Task: estimate the r2SCAN result for orthorhombic cesium tin fluoride (Pnma).
Answer: occupation n_2p per F atom 5.7 and occupied F 2p band center relative to the valence band maximum -3.48 eV

Task: estimate the r2SCAN result for tetragonal Ba$_2$LaRh (P4/nmm).
Answer: occupation n_4d per Rh atom 8.6 and DOS-weighted average of E − E$_F$ over occupied Rh 4d states -2.22 eV

Task: estimate the r2SCAN result for tetragonal Ni$_2$P$_2$Y (I4/mmm).
Answer: occupation n_4d per Y atom 2.3, DOS-weighted average of E − E$_F$ over occupied Y 4d states -3.77 eV, occupation n_3d per Ni atom 8.9, DOS-weighted average of E − E$_F$ over occupied Ni 3d states -2.53 eV, occupation n_3p per P atom 3.7 and DOS-weighted average of E − E$_F$ over occupied P 3p states -5.35 eV

Q: What does r2SCAN+rVV10 give for La6BiP2S3 (C2/m)?
A: The occupation n_5d per La atom is 2.0, the occupation n_4f per La atom is 0.2, the DOS-weighted average of E − E$_F$ over occupied La 4f states is -2.31 eV, the occupation n_6s per Bi atom is 1.5, the DOS-weighted average of E − E$_F$ over occupied Bi 6s states is -10.73 eV and the occupation n_6p per Bi atom is 3.6.

Task: estimate the r2SCAN+U result for orthorhombic CsCuF$_4$Rb (Cmcm).
Answer: occupation n_2p per F atom 5.8 and occupied F 2p band center relative to the valence band maximum -2.86 eV

Q: What does r2SCAN give for tetragonal BaO$_{12}$P$_4$Tl$_2$ (I$\bar{4}$)?
A: The occupation n_6s per Tl atom is 1.9, the occupied Tl 6s band center relative to the valence band maximum is -2.24 eV, the occupation n_6p per Tl atom is 0.5, the occupied Tl 6p band center relative to the valence band maximum is -3.03 eV, the occupation n_5p per Ba atom is 5.9 and the occupied Ba 5p band center relative to the valence band maximum is -9.67 eV.

Task: estimate the r2SCAN+rVV10 result for monoclinic Br$_6$CsTl$_3$ (P2$_1$/c).
Answer: occupation n_5p per Cs atom 6.0, occupied Cs 5p band center relative to the valence band maximum -7.09 eV, occupation n_6s per Tl atom 1.7, occupied Tl 6s band center relative to the valence band maximum -3.90 eV, occupation n_6p per Tl atom 1.0 and occupation n_4p per Br atom 5.4

Q: What does r2SCAN give for monoclinic AgGa$_3$Mg (P2$_1$/m)?
A: The occupation n_4d per Ag atom is 9.8, the DOS-weighted average of E − E$_F$ over occupied Ag 4d states is -5.59 eV, the occupation n_4s per Ga atom is 1.2, the DOS-weighted average of E − E$_F$ over occupied Ga 4s states is -6.20 eV, the occupation n_4p per Ga atom is 2.3 and the DOS-weighted average of E − E$_F$ over occupied Ga 4p states is -3.77 eV.

Task: estimate the r2SCAN result for orthorhombic Ag$_9$Ba$_3$In$_2$ (Immm).
Answer: occupation n_5p per Ba atom 6.0, DOS-weighted average of E − E$_F$ over occupied Ba 5p states -13.89 eV, occupation n_4d per Ag atom 9.9, DOS-weighted average of E − E$_F$ over occupied Ag 4d states -4.83 eV, occupation n_5s per In atom 1.6 and DOS-weighted average of E − E$_F$ over occupied In 5s states -5.31 eV

Q: What does r2SCAN give for monoclinic AmCs$_4$O$_4$ (C2/m)?
A: The occupation n_2p per O atom is 5.0 and the occupied O 2p band center relative to the valence band maximum is -2.64 eV.

Q: What does r2SCAN give for trigonal BaO$_8$PdV$_2$ (P$\bar{3}$)?
A: The occupation n_2p per O atom is 4.8 and the occupied O 2p band center relative to the valence band maximum is -2.22 eV.

Q: What does r2SCAN give for monoclinic Sb$_2$Sc$_6$Se$_3$Sn (C2/m)?
A: The occupation n_3d per Sc atom is 1.9, the DOS-weighted average of E − E$_F$ over occupied Sc 3d states is -2.80 eV, the occupation n_5s per Sn atom is 1.5, the DOS-weighted average of E − E$_F$ over occupied Sn 5s states is -7.65 eV, the occupation n_5p per Sn atom is 3.3 and the DOS-weighted average of E − E$_F$ over occupied Sn 5p states is -2.04 eV.

Q: What does r2SCAN give for monoclinic AuSb$_2$Zn (Cm)?
A: The occupation n_5p per Sb atom is 3.6 and the DOS-weighted average of E − E$_F$ over occupied Sb 5p states is -3.00 eV.

Task: estimate the r2SCAN+U result for Ba2NiRhO6 (Fm-3m).
Answer: occupation n_2p per O atom 5.1 and occupied O 2p band center relative to the valence band maximum -2.20 eV

Q: What does r2SCAN give for hexagonal Al$_2$Th (P6/mmm)?
A: The occupation n_6d per Th atom is 3.0, the DOS-weighted average of E − E$_F$ over occupied Th 6d states is -1.95 eV, the occupation n_5f per Th atom is 0.3, the DOS-weighted average of E − E$_F$ over occupied Th 5f states is -1.58 eV, the occupation n_3p per Al atom is 2.2 and the DOS-weighted average of E − E$_F$ over occupied Al 3p states is -2.48 eV.

Task: estimate the r2SCAN+rVV10 result for monoclinic AgKPaSe$_4$ (P2$_1$/m).
Answer: occupation n_3p per K atom 6.0, DOS-weighted average of E − E$_F$ over occupied K 3p states -14.28 eV, occupation n_4d per Ag atom 9.7, DOS-weighted average of E − E$_F$ over occupied Ag 4d states -4.75 eV, occupation n_6d per Pa atom 2.8 and occupation n_5f per Pa atom 1.7

Q: What does r2SCAN give for cubic Co$_4$IrTa (F$\bar{4}$3m)?
A: The occupation n_5d per Ta atom is 4.2, the DOS-weighted average of E − E$_F$ over occupied Ta 5d states is -3.11 eV, the occupation n_3d per Co atom is 7.7, the DOS-weighted average of E − E$_F$ over occupied Co 3d states is -3.20 eV, the occupation n_5d per Ir atom is 8.0 and the DOS-weighted average of E − E$_F$ over occupied Ir 5d states is -3.42 eV.

Q: What does r2SCAN give for Ti6Pb2O (P-3m1)?
A: The occupation n_3d per Ti atom is 2.9, the DOS-weighted average of E − E$_F$ over occupied Ti 3d states is -1.35 eV, the occupation n_6s per Pb atom is 1.5, the DOS-weighted average of E − E$_F$ over occupied Pb 6s states is -9.77 eV, the occupation n_6p per Pb atom is 3.3 and the DOS-weighted average of E − E$_F$ over occupied Pb 6p states is -3.14 eV.

Task: estimate the r2SCAN+U result for trigonal Br$_6$KPuU (P$\bar{3}$1c).
Answer: occupation n_5f per Pu atom 6.0, occupied Pu 5f band center relative to the valence band maximum -0.35 eV, occupation n_4p per Br atom 5.4 and occupied Br 4p band center relative to the valence band maximum -4.85 eV

Task: estimate the r2SCAN+rVV10 result for monoclinic C$_8$H$_5$NO (P2$_1$/c).
Answer: occupation n_2p per C atom 2.7, occupied C 2p band center relative to the valence band maximum -4.61 eV, occupation n_1s per H atom 0.7, occupied H 1s band center relative to the valence band maximum -5.49 eV, occupation n_2p per O atom 4.6 and occupied O 2p band center relative to the valence band maximum -3.13 eV

Q: What does r2SCAN give for orthorhombic Cu$_3$La$_3$Pt (Imm2)?
A: The occupation n_5d per La atom is 2.2, the DOS-weighted average of E − E$_F$ over occupied La 5d states is -2.07 eV, the occupation n_4f per La atom is 0.2, the DOS-weighted average of E − E$_F$ over occupied La 4f states is -2.03 eV, the occupation n_5d per Pt atom is 9.0 and the DOS-weighted average of E − E$_F$ over occupied Pt 5d states is -3.56 eV.

Q: What does r2SCAN+rVV10 give for orthorhombic BaCaSb$_2$Zn (Cmc2$_1$)?
A: The occupation n_5p per Ba atom is 6.0, the occupied Ba 5p band center relative to the valence band maximum is -13.90 eV, the occupation n_3d per Zn atom is 10, the occupied Zn 3d band center relative to the valence band maximum is -7.37 eV, the occupation n_5s per Sb atom is 1.8 and the occupied Sb 5s band center relative to the valence band maximum is -9.03 eV.

Task: estimate the r2SCAN result for tetragonal Ir$_3$Tm$_5$ (P4/ncc).
Answer: occupation n_5d per Tm atom 2.0, DOS-weighted average of E − E$_F$ over occupied Tm 5d states -2.67 eV, occupation n_5d per Ir atom 8.1 and DOS-weighted average of E − E$_F$ over occupied Ir 5d states -2.82 eV

Q: What does r2SCAN give for orthorhombic CoSn$_6$Yb$_3$ (Cmcm)?
A: The occupation n_5d per Yb atom is 2.0, the DOS-weighted average of E − E$_F$ over occupied Yb 5d states is -3.40 eV, the occupation n_4f per Yb atom is 13.7, the DOS-weighted average of E − E$_F$ over occupied Yb 4f states is -0.34 eV, the occupation n_3d per Co atom is 8.0 and the DOS-weighted average of E − E$_F$ over occupied Co 3d states is -1.63 eV.